At the r2SCAN+rVV10 level, HfF4 on Mo(110) bearing a (2×1) half layer of O at threefold sites (coverage 0.89 per nm², intact) shows a shortest F-Mo bond length between adsorbate and surface of 2.29 Å, a shortest Hf-O bond length between adsorbate and surface of 2.24 Å and a largest-magnitude change in Hf-F bond length on adsorption (signed) of 0.152 Å.
At the optB88-vdW//r2SCAN+rVV10 level, H2 adsorbed on bare cubic TaN(100), distorted (1.54 nm² cell) (remark: not checked against measurements; a structure isn't fully relaxed; its electronic state is in doubt; the ideal slab's distortion is peculiar to this cell) shows an adsorption energy for molecular (undissociated) adsorption, negative if favourable of -0.08 eV.